Simulation summary

DD-PBE0 on HSE06 geometries predicts that an Y-for-Zr substitution complexed with a Cl-for-O substitution in monoclinic zirconia (charge -1, spin 1/2, on the O site with 3 Zr at a mean 2.09 Å, about C1 symmetry, nucleus: Zr with 6 O at 2.09 to 2.29 Å and 1 Cl at 2.46 Å, with the most spin) (remark: hardly checked against measurements for such a metal; much of the isotropic part may be the PAW potential's error; the isotropic part is numerically unsure by about 3 MHz; the orbital term is left out, and may be large; the isotropic part lacks core polarization) has an isotropic component of the ⁹¹Zr hyperfine tensor of 67.9 MHz.

PBEsol on HSE06 geometries predicts that an Y-for-Hf substitution complexed with a Ga-for-Hf substitution in ordered Hf0.5Zr0.5O2 in Pc (polar orthorhombic phase, Hf and Zr in alternate (001) planes, charge -1, spin 1/2, about C1 symmetry, nucleus: Zr with 7 O at 2.02 to 2.27 Å, 2.27 Å from the atom with the most spin) (remark: a lower, rearranged state exists; the isotropic part is numerically unsure by about 3 MHz; the isotropic part lacks core polarization) has an isotropic component of the ⁹¹Zr hyperfine tensor of 4.99 MHz.

DD-PBE0 on HSE06 geometries predicts that H in an interstitial position complexed with an O vacancy in zirconium silicate (ZrSiO4) in I41/amd (charge 0, spin 1/2, about Cs symmetry, nucleus: Zr with 7 O at 2.09 to 2.30 Å and 1 H at 2.36 Å, 3.76 Å from the atom with the most spin) (remark: hardly checked against measurements for such a metal; this charge is never the stable one; much of the isotropic part may be the PAW potential's error; the isotropic part is numerically unsure by about 3 MHz; the orbital term is left out, and may be large; the isotropic part lacks core polarization) has an isotropic component of the ⁹¹Zr hyperfine tensor of 17.2 MHz.

HSE06 gives a Zr-for-Al substitution complexed with a Ti-for-Al substitution in 2H-aluminum nitride (charge +1, spin 1/2, about Cs symmetry, nucleus: Zr with 5 N at 2.03 to 2.87 Å, part of the defect, 3.12 Å from the atom with the most spin) (remark: hardly checked against measurements for such a metal; the isotropic part is numerically unsure by about 3 MHz; the isotropic part lacks core polarization) an isotropic component of the ⁹¹Zr hyperfine tensor of 9.11 MHz.

r2SCAN on HSE06 geometries gives a Zr-for-Hf substitution complexed with a Zr-for-Hf substitution in ferroelectric orthorhombic hafnium oxide (charge -1, spin 1/2, about C1 symmetry, nucleus: Zr with 7 O at 2.08 to 2.40 Å, part of the defect, 3.23 Å from the atom with the most spin) (remark: hardly checked against measurements for such a metal; much of the isotropic part may be the PAW potential's error; the isotropic part is numerically unsure by about 3 MHz; the electron may be partly the host's own; the orbital term is left out, and may be large; the isotropic part lacks core polarization; in a test radical the isotropic part was over 25% off the all-electron value) an isotropic component of the ⁹¹Zr hyperfine tensor of 42.5 MHz.

HSE06 predicts that a Zr-for-Ga substitution complexed with a Li-for-Ga substitution in beta-gallium oxide in C2/m (charge 0, spin 1/2, on the Ga site with 4 O at a mean 1.84 Å and the Ga site with 6 O at a mean 2.00 Å, about C1 symmetry, nucleus: Zr with 6 O at 1.92 to 2.29 Å, part of the defect, 4.48 Å from the atom with the most spin) (remark: the isotropic part is numerically unsure by about 3 MHz; the isotropic part lacks core polarization) has an isotropic component of the ⁹¹Zr hyperfine tensor of -0.42 MHz.